Within optB88-vdW//rev-vdW-DF2, Si2H6 on Si-terminated NbSi2(10-12) with a preadsorbed CH3 density of 7.8 × 10¹⁴ cm⁻² (1.53 nm² surface supercell) (remark: the same calculation in rev-vdW-DF2 missed its lab check on clean surfaces; the surface itself rearranges; an adsorbed state may be short-lived; it may split as it lands; may include a further rebuilding of the surface; it binds differently on the clean surface) is found to have an adsorption energy penalty vs. the clean surface (positive = weaker binding) of 0.39 eV. Within RPBE on r²SCAN geometries, Mg migration by the vacancy mechanism in Ni2Al3 (P-3m1) (starting from Mg on Ni's site and a vacancy of Ni, whose lowest pair has Mg moved to Al's site) (remark: the same calculation in r2SCAN missed its lab check; an upper bound) is found to have an activation energy of diffusion at a fixed vacancy concentration of 1.65 eV. The Sb_{C} defect in Mo2C (dimolybdenum carbide) (Pbcn, no. 60) was studied in optB86b-vdW on r²SCAN geometries (remark: not checked against measurements), where its Sb impurity formation energy, referenced to bulk Sb and diamond equals 7.09 eV. Within HSE06 on r²SCAN+rVV10 geometries, vacancy-compensated Ho-doped Pca2₁ Hf0.5Zr0.5O2, Ho on 6.25% of cation sites and vacancies on 1.56% of O sites (0 GPa, one Hf15Zr15Ho2O63 quasirandom supercell, lowest of the unconstrained ferroelectric switching paths found, 32 formula units) (remark: 4f levels left out) is found to have a calculated band-gap energy (at the transition state) of 5.33 eV. an extra Ir atom in amorphous SiO2 with one OH group to six Si (charge +3, Fermi level at mid-gap, mean over cells' lowest sites) was studied in DFT (r2SCAN) (remark: not checked against measurements; the glass is a bond-switching model), where its solution energy with bulk iridium as the reference state equals 10.64 eV and its solution energy relative to an isolated Ir atom equals 3.54 eV. Within r²SCAN+rVV10, the band of the symmetric Si-Cl stretch of Cl bonded to Si (mixed with the skeletal bend at Si bonded to C, two Cl and O; one mode per cell) at the reacting site before the step O-H* + O-Si(nPr)Cl2* → (O)2Si(nPr)Cl* + HCl (earlier: Si(nPr)Cl3 binds at O-H and loses Cl as HCl) on SiO2 (amorphous, surface OH: 4.1 nm⁻²) (1.5 nm² supercell) (remark: one small patch, and a learned potential made the glass; less sure, as it couples to atoms that were held) is found to have a proportion of the band due to the named motion of 61 %. Within DFT (r2SCAN), an O atom (bonded to 4 In; 2.75 Å from the defect) at an O vacancy holding one H (charge +1; as H on metal; the missing O was bonded to 4 In; nearest metals In at 2.0 Å, In at 2.0 Å, In at 2.3 Å, In at 3.6 Å and In at 3.6 Å) in amorphous phase of In-Ga-Zn-O with 5:1:3 cation stoichiometry (remark: such values missed their lab check; a learned potential made the glass) is found to have a ¹⁷O quadrupole coupling C_Q (eQV_zz/h) of 2.21 MHz and an asymmetry η_Q of the quadrupole coupling tensor of 0.47. The reaction Si-H* + WF6 → Si-WF5* + HF (ligand exchange on a hydrogen-ended surface) on 4H-SiC(0001), with one H on each top Si atom (0.98 nm² surface cell) was studied in transition-state theory on rev-vdW-DF2//r²SCAN+rVV10 (remark: not checked against measurements; a lower path may exist; on the hexagonally stacked one of this polytype's two terraces), where its common logarithm of the reaction rate in s⁻¹ per open site under 1 Torr of reactant gas at 100 °C equals -36.6, its common logarithm of the reaction rate in s⁻¹ per open site under 1 Torr of reactant gas at 200 °C equals -28.5, its common logarithm of the reaction rate in s⁻¹ per open site under 1 Torr of reactant gas at 300 °C equals -23.2, its common logarithm of the reaction rate in s⁻¹ per open site under 1 Torr of reactant gas at 400 °C equals -19.4, its decadic logarithm of the unimolecular rate constant (s⁻¹) for reaction of the adsorbed complex at 100 °C equals -27.9 and its decadic logarithm of the unimolecular rate constant (s⁻¹) for reaction of the adsorbed complex at 200 °C equals -19.4. The Ca_{Al}-Be_{Al} complex in wurtzite aluminum nitride (P63mc, no. 186) (most stable configuration of each charge state) was studied in hybrid DFT (HSE06) (remark: the pair may not be bound; not checked against measurements), where its ΔE^f (q = -2, E_F = E_v, hydrostatic, ΔV/V_0 = -1.5%) equals 170 meV, its ΔE^f (q = -2, E_F = E_v, hydrostatic, ΔV/V_0 = +1.5%) equals -176 meV, its strain-induced shift in formation energy under -2% in-plane biaxial strain on (001), q = -2, E_F = E_VBM equals 755 meV, its strain-induced shift in formation energy under +2% in-plane biaxial strain on (001), q = -2, E_F = E_VBM equals -869 meV, its E_form(ε = -1%) − E_form(ε = 0), uniaxial σ ∥ [100], q = -2, E_F = E_V, lowest-energy orientation equals 147 meV and its E_form(ε = +1%) − E_form(ε = 0), uniaxial σ ∥ [100], q = -2, E_F = E_V, lowest-energy orientation equals -156 meV. HCOOH(ads) → HCOO(ads) + H(ads) on Ru(0001) with 1.3 nm⁻² of preadsorbed 1,5-cyclooctadiene (1.59 nm² cell, cod: 1,5-cyclooctadiene) was studied in r²SCAN+rVV10//rev-vdW-DF2 (remark: the same calculation in rev-vdW-DF2 missed its lab check on clean surfaces' barriers), where its E_a from the adsorbed reactant equals 0.20 eV and its reverse E_a relative to isolated adsorbed products equals 1.53 eV. the reaction Rh(EtCp)(cod)* → Rh(cyclo[CCH2CH2CHCHCH2CH2CH])(EtCp)* + H* on Rh(211) precovered with 7.9 O per nm² (1.78 nm² cell, cod: 1,5-cyclooctadiene) was studied in rev-vdW-DF2 (remark: this method missed its lab check on clean surfaces' barriers; the layer rearranges into a higher form than its reference, and a lower one may exist), where its E_a from the adsorbed reactant equals 0.90 eV and its apparent activation energy relative to the gas-phase reactant equals -0.65 eV. The C_{O} defect in α-alumina (R-3c, no. 167) (spin-polarized, total moment 0 μB at charge state +4 and 1 μB at charge state +3) was studied in DD-r²SCAN (remark: it has rearranged away from the named sites; the same atoms are lower as another defect; an unsure charge correction; such barriers missed their lab check, and real ones can be far lower), where its classical hole capture barrier at charge +3 from the configuration coordinate diagram equals 0.06 eV and its Marcus hole-capture barrier, q = +3 equals 0.03 eV. Within r²SCAN with semicore states, a Zn atom (bonded to 5 O at 1.94 to 2.49 Å) in amorphous InZnO_x (In/Zn = 1/5) (quenched, defect-free, sample ID 3) (remark: such values missed their lab check; a learned potential made the glass) is found to have a C_Q (e²qQ/h) of ⁶⁷Zn of -21.7 MHz. Within r²SCAN+rVV10//rev-vdW-DF2, HCOO/Ir(111) precovered with hfac at a density of 1.9 nm⁻² (1.61 nm² cell, hfac: hexafluoroacetylacetonate) (remark: the same calculation in rev-vdW-DF2 missed its lab check on clean surfaces) is found to have a formation energy taking H2O(g), CH4(g) and H2(g) as reference states of 1.07 eV. the gas-phase protolysis TaF5 + CH3CH2OH → Ta(CH3CH2O)F4 + HF was studied in ωB97X-D3(BJ), where its R_Ta–F (reacting bond in reactant 1) equals 1.85 Å, its MBO(Ta–F) for the reacting bond in the first reactant equals 1.07, its net charge on the Ta atom in reactant 1 by Hirshfeld partitioning equals 1.04 e, its R_H–O (reacting bond in reactant 2) equals 0.96 Å and its Mayer's bond order for the reacting hydrogen-oxygen bond in the second-listed reactant equals 0.98. An In atom (bonded to 6 O; 2.71 Å from the defect) at an O vacancy holding two H (charge +2; as one H on metal and a hydroxyl; the missing O was bonded to 4 In; nearest metals In at 2.1 Å, In at 2.5 Å, In at 2.6 Å, In at 3.1 Å and In at 3.7 Å) in amorphous In-Ga-Zn oxide (In:Ga:Zn = 3:1:1) was studied in DFT (r2SCAN) (remark: not checked against measurements; a learned potential made the glass; without the cell's charged background, about 0.2 eV higher per unit of positive charge; with the core hole its sign may differ), where its initial-state contribution to the In 1s binding energy shift from the average over In atoms in the defect-free film equals -0.01 eV and its In 1s binding energy shift in the initial-state approximation, relative to the same atom without the defect equals 0.01 eV. Within harmonic transition-state theory on rev-vdW-DF2, Si3H8(ads) → SiH3SiHSiH3(ads) + H(ads) on Si-terminated TaSi2(10-12), CH3-precovered at 7.9 nm⁻² (1.53 nm² surface supercell) (remark: this method missed its lab check on clean surfaces' barriers; the layer has a lower arrangement that the search missed; the saddle has no imaginary mode on a rigid slab; the surface itself rearranges; counts from the reactant's rearranged layer; the top may be too high, as its layer is in a higher form than the reactant's; any barrier to entering the layer is left out; the saddle is mainly another motion than the bond's breaking; further bonds break past the saddle) is found to have a common logarithm of the reaction probability per surface collision from the gas phase at 300 °C, layer blocking not included of -18.0. Within ωB97M-V//r²SCAN+rVV10, SiMe3(NHSiMe3) adsorbed on aminated monoclinic HfO2(001), with 3.8 bridging NH2 and 3.8 bridging OH per nm² (adsorbed as the whole molecule, 0.95 per square nanometre) (remark: not checked against measurements; the surface is metastable, as it has a lower form) is found to have an adsorption energy (negative if bound) of -1.03 eV. GeH4 adsorbed on bare GaN(10-10) (coverage 1.01 per nm², reacted: split into GeH3 (on N) and H (on Ga), 1 Ge-H bond opened) was studied in r²SCAN+rVV10 (remark: not checked against measurements; other products may be lower), where its adsorption energy with surface reaction, referenced to the gas-phase molecule (exothermic negative) equals -2.04 eV. a stack of α-In2Se3 (fourfold side up), α-In2Se3 (fourfold side down) and α-In2Se3 (fourfold side down) (bottom to top) in AcBbA CaAbC BcCaB stacking (stacking written from the bottom layer up, anion sites capitalized) was studied in optB86b-vdW (remark: not checked against measurements; rough, as the gap is nearly or fully closed; sensitive to the choice of valence shells), where its interlayer distance between the facing atomic planes of layers 1 and 2 from the bottom equals 3.021 Å and its interlayer distance between the facing atomic planes of layers 2 and 3 from the bottom equals 3.042 Å. Within LAK on r²SCAN geometries, a Ga atom (bonded to 4 O; 3.07 Å from the defect) at an O vacancy with one H 2.0 Å away (charge -1; as H on metal; the missing O was bonded to 3 In; the metals nearest to the vacant site are In at 1.7 Å, In at 1.7 Å, In at 2.2 Å, Ga at 3.6 Å and Ga at 3.6 Å) in amorphous phase of In-Ga-Zn-O with 3:1:2 cation stoichiometry (remark: such values missed their lab check; a learned potential made the glass; metals trap two of the electrons, and in HSE06 such forms are almost never as stable as charge +1) is found to have a nuclear quadrupole coupling constant C_Q of ⁷¹Ga of -12.2 MHz. The etch step CH3Cl(g) → CH3 (on 1 Ru) + Cl (on 1 Ru) (CH3Cl breaking its C-Cl bond) on clean (110) surface of RuO2 (surface unit cell of 1.18 nm²) was studied in transition-state theory on rev-vdW-DF2//r²SCAN+rVV10 (remark: not checked against measurements; its electronic state is in doubt; r2SCAN+rVV10's magnetism here may be an artefact), where its log10 of the gas-surface reaction rate per open site in s⁻¹ at 1 Torr and 250 °C, gas phase as the initial state equals -0.4, its log10 of the gas-surface reaction rate per open site in s⁻¹ at 1 Torr and 600 °C, gas phase as the initial state equals 0.3, its common logarithm of the elementary-step rate constant in s⁻¹ at 25 °C, referenced to the adsorbed state equals -6.1, its common logarithm of the elementary-step rate constant in s⁻¹ at 250 °C, referenced to the adsorbed state equals 1.7 and its common logarithm of the elementary-step rate constant in s⁻¹ at 600 °C, referenced to the adsorbed state equals 5.9. An O atom (bonded to 1 In, 1 Ga and 2 Zn at 1.90 to 2.42 Å) in amorphous In-Ga-Zn oxide (In:Ga:Zn = 2:1:2) (defect-free, quenched sample 7) was studied in LAK on r²SCAN geometries (remark: such values missed their lab check; a learned potential made the glass), where its ¹⁷O quadrupole coupling C_Q (eQV_zz/h) equals -1.61 MHz. Ca-Zr co-doped h-BN-like AlN (16.7% Ca, 16.7% Zr of cation sites), constrained to be planar (lattice-matched in plane to wurtzite (0001), biaxially strained by 0%, one SQS supercell (Al32Ca8Zr8N48)) was studied in DFT-LDA (remark: not checked against measurements), where its unit-cell edge length a equals 3.285 Å and its c-axis lattice parameter equals 4.568 Å.